Computed values

Formula & Space group & System & Functional & Remark & Result & measured \\
\hline
CsCl-type thorium monotelluride & - & - & r²SCAN & - & formation energy per atom -1.24 eV/atom & - \\
orthorhombic Cs$_{2}$AuTaS$_{4}$ & Fddd & - & HSEsol & - & formation energy per atom -1.15 eV/atom & - \\
TiMoAs4 & Cm & - & PBE & - & formation energy per atom -0.46 eV/atom & - \\
half-Heusler LiCdP & F-43m & - & HSE06, on r²SCAN+rVV10's cells & - & ΔE$_{g}$ (HSE06) at 1% in-plane tensile strain -103 meV & - \\
CsZn₃ScSe₅ & R3m, #160 & - & HSE06 & - & computed minimum direct band gap 2.57 eV & - \\
monoclinic RbGeICl$_{2}$ & Cm & - & r²SCAN & - & net spin moment 0.00 Bohr magnetons per atom & - \\
tetragonal MnHfTaO$_{6}$ & P4$_{2}$nm & - & PBE & - & theoretical density 7.91 g/cm³; energy above the lowest-energy combination of other phases 47 meV atom⁻¹; cohesive energy of the solid 6.80 eV/atom & - \\
rhombohedral NiTcO$_{3}$ & R-3 & - & PBE+U & - & formation energy per atom -1.47 eV/atom & - \\
rhombohedral Ni$_{2}$Pt$_{3}$O$_{8}$ & R-3m & - & r²SCAN & - & formation energy per atom -0.74 eV/atom & - \\
RbB2F7 & C2 & - & r²SCAN0 & - & computed energy gap 11.33 eV & - \\
rhombohedral perovskite lanthanum aluminum oxide & - & - & r²SCANh & - & computed minimum direct band gap 5.28 eV; theoretical density 6.55 g/cm³; energy above the lowest-energy combination of other phases -73 meV atom⁻¹ & band gap 5.6 eV (perovskite), density 6.51 g/cm³ (pseudocubic perovskite, single crystal, 298 K) \\
monoclinic Cr$_{2}$NCl$_{3}$ & P2$_{1}$/m & - & r²SCAN+U fit to orders, Monte Carlo & - & Néel point from a spin-model fit to magnetic orders 103 K & - \\
Sm2O(O2)2 & P4/mbm & - & HSE06 & 4f levels left out & computed minimum direct band gap 2.14 eV & - \\
LiMnMoF6 & P-31c & - & r²SCAN & - & theoretical density 4.19 g/cm³; energy above the lowest-energy combination of other phases -8 meV atom⁻¹; cohesive energy of the solid 4.58 eV/atom & - \\
MnCO₃ & P6₃22 & - & r²SCAN+U & - & theoretical density 3.61 g/cm³ & MnCO3 (rhodochrosite, R-3c): density 3.7 g/cm³ (at STP) \\
trigonal ordered Cs$_{0.5}$Li$_{0.5}$BeAs & P-3m1 & - & r²SCAN+rVV10 & - & net spin moment 0.00 Bohr magnetons per atom & - \\
tetragonal VFe$_{5}$Si$_{2}$ & P4/mmm & - & PBE & - & net spin moment 0.60 Bohr magnetons per atom & - \\
hexagonal CeCuAl & P-62m & - & PBE & - & theoretical density 6.41 g/cm³; energy above the lowest-energy combination of other phases 15 meV atom⁻¹; cohesive energy of the solid 4.10 eV/atom; density of states at the Fermi level 2.28 per eV per atom & - \\
GdWRu2 & Fm-3m & - & r²SCAN & - & modulus of rigidity (G) 36 GPa; modulus of elasticity 103 GPa & - \\
CuNiF4 & P-421m & - & r²SCAN & - & theoretical density 4.97 g/cm³; energy above the lowest-energy combination of other phases 18 meV atom⁻¹; cohesive energy of the solid 4.04 eV/atom & - \\
monoclinic EuBeSiO$_{4}$ & Cc & - & PBE & - & maximum local magnetic moment 6.72 μ_B; net magnetization 0.95 T; energy of the lowest non-ferromagnetic order relative to the ferromagnetic state 1 meV per magnetic atom & - \\
cubic PtAsP & P2$_{1}$3 & - & r²SCAN & the crystal is unstable & energy released on O$_{2}$ uptake 5.10 eV per molecule & - \\
CaCoSi$_{2}$O$_{6}$ pyroxene & - & double counting: following, kelvin: 600 & PBEsol+DMFT at 600 K, paramagnetic & - & PM-phase electronic gap within DMFT 4.1 eV; maximum persistent local magnetic moment along one axis in the paramagnetic state (DMFT) 2.9 μ_B; maximum instantaneous local moment along a single axis (DMFT) 2.90 μ_B & - \\
orthorhombic SrPd$_{2}$AuAl$_{2}$ & Cmmm & - & r²SCAN & - & formation energy per atom -0.76 eV/atom & - \\